Compound; Case; Functional; Remark; Outward kinetic energy left to the MoO2 once it has escaped (estimated after a recoil of 11.96 eV) [eV]; Outward kinetic energy left to the MoO2 once it has escaped (estimated after a recoil of 12.62 eV) [eV]; Outward kinetic energy left to the MoO2 once it has escaped (estimated after a recoil of 18.58 eV) [eV]
monolayer of MoS2, then modified (S replaced by 2 O: 8.6 per nm²); recoil ejection of MoO from the surface, kick along the outward normal to the group MoO as a whole with ligands that it shared with its neighbours, which has 3 Mo-S, 3 Mo-O and 1 O-Mo bonds to the surface and whose Mo lies 3.35 Å below the highest atom, 1.40 nm² cell at 0 K; r2SCAN molecular dynamics; not checked against measurements; 0.23; 0.87; 6.31